With ωB97X-D3(BJ), we obtain for gaseous Sn(hmds)(OH)⁻ (doublet, anion of: (bis(trimethylsilyl)amido)(hydroxo)tin) a Hirshfeld charge of the tin atom of 0.00 e, a Hirshfeld charge of the N(SiMe₃)₂ ligand of -0.65 e, a hydroxo ligand Hirshfeld charge q(OH) of -0.34 e, an integrated spin density on the Sn atom (Hirshfeld partitioning) of 0.77, a Hirshfeld spin population on the bis(trimethylsilyl)amido ligand of 0.18 and a sum of Hirshfeld spin populations on O and H of the hydroxo ligand of 0.05.